First-principles data

Compound; Space group; Theory; Calculated band gap [eV]
orthorhombic TiMoGe; Pnma, no. 62; LDA; 0.00